Simulation summary

* dried amorphous SiO2, with strained, exposed Si and 1.4 free OH per nm², C atom (bonded to O and 2 C) of intact adsorbed acetone, coverage 0.69 per nm²: r2SCAN ΔSCF on r2SCAN+rVV10 geometries (remark: not checked against measurements; one small patch, and a learned potential made the glass; the surface is metastable, as it has a lower form; at best metastable, as a reacted form is lower) initial-state part of the C 1s shift (relative to C bonded to O and 2 C in gaseous acetone) 2.99 eV
* N dangling bond (back-bonded to two Si) near the nitrided SiO2/Si(001) interface, 1.9 Å into the amorphous SiO2 from interface 2, total charge 0, reaction: N-H + H′2 → N-H′ + HH′: RPBE (remark: one path at one site in one model; the same calculation in HSE06 missed its lab check) forward energy barrier 3.53 eV, reverse barrier 3.52 eV, energy of the final state relative to the initial state 0.00 eV
* a-Ga-Zn-O (Ga:Zn = 1:2) containing an H_i defect, site-averaged: DD-PBE0 (remark: a learned potential made the glass; not checked against measurements; some of its traps are shallow in r2SCAN, and may ionise in a larger cell) ΔE(hydride → OH beside 2 trapped e⁻, q = -1) -0.05 eV
* otherwise clean Si(001)-2×1, reaction AsH* → As* + H* (decomposition of an adsorbed fragment; the group's H moves to a surface Si atom that is two bonds from its site) bridging the two atoms of one dimer (Si and Si), 2.36 nm² cell: HSE06-D3(BJ)//r2SCAN+rVV10 (remark: r2SCAN+rVV10 missed its lab check on barriers; a spin crossing wasn't calculated; its electronic state is in doubt; the path was followed in a higher electronic state) reverse barrier 1.09 eV
* OH-terminated amorphous HfO2 (6.7 OH nm⁻²), HfCl4 adsorbed on a full inhibitor layer of acetic acid (bound by AcOH + OH* → C2H3O2* + H2O; 6.7 per nm²), less one molecule per cell,, 1.19 nm² surface unit cell, gas-phase pressure of 10 Pa: transition-state theory on rev-vdW-DF2//r2SCAN+rVV10 (remark: not checked against measurements; one patch of a glass that a learned potential made; with estimated vibrations) log10(equilibrium coverage) of the molecularly adsorbed species at 250 °C, as a fraction of sites and with reactions neglected -0.9
* SiGe (F-43m) with Sb replacing 3.7% of the Si atoms (8.7×10²⁰ cm⁻³), non-SOC calculation, ordered alloy host at its undoped r2SCAN lattice constants, periodic neutral impurity array: LAK on r2SCAN geometries (remark: not checked against measurements) doped-to-undoped band velocity ratio at the Fermi surface, corrected for supercell band folding 0.99, Bloch character of the unfolded band at the Fermi energy 98 %, contribution of antimony orbitals to the band on the Fermi surface (FS) 5.3 %, site-projected band weight at the Fermi surface (replaced atom, before doping) 1.7 %
* clean copper (111) surface, RuO4 adsorbed on a full inhibitor layer of 2,2,6,6-tetramethyl-3,5-heptanedione (enol) (bound by Hthd → C11H19O2* + ½ H2; 1.3 per nm²), less one molecule per cell,, 1.48 nm² surface unit cell, gas-phase pressure of 10 Pa: transition-state theory on optB88-vdW//r2SCAN+rVV10 (remark: not checked against measurements; a better pose may have been missed; the inhibitors move aside, over an unknown barrier; with estimated vibrations) log10(equilibrium coverage) of the molecularly adsorbed species at 250 °C, as a fraction of sites and with reactions neglected 0.0
* a-Si3N4 slab terminated by NH2 (4.3 nm⁻²) and NH (4.3 nm⁻²), reaction N-H* + RuO4 → N-RuO3(OH)*, cell footprint 1.16 nm²: r2SCAN+rVV10 (remark: one patch of a glass that a learned potential made; the slab has a lower form) d_TS(H–O) of the bond formed in the reaction 1.19 Å, d_TS(Ru–N) of the bond formed in the reaction 2.30 Å, N–H separation at the saddle point for the bond that breaks 1.33 Å, lower bound on the imaginary frequency of the transition state 1430 cm^-1